Calculated properties

| formula | space group | system | method | result |
|---|---|---|---|---|
| SiTe | Cmc2₁ | - | vdW-DF3-opt2 | formation energy 0.03 eV per atom |
| Ti₂NbO₆ | P4₂/mnm | - | PBE0 | maximum local moment m_max 0.64 Bohr magnetons; Js 0.00 T; FM stabilisation energy against the most favourable competing order -7 meV per magnetic atom |
| Hf(CN₂)₂ | Pbcn | (010)-oriented surface | r2SCAN+rVV10 | surface energy σ 0.66 J/m² |
| MgGa₂O₄ | P2₁/c | - | DD-r2SCANH with spin-orbit coupling | DD-r²SCANH Eg(min. direct) − Eg(fundamental) 0.05 eV |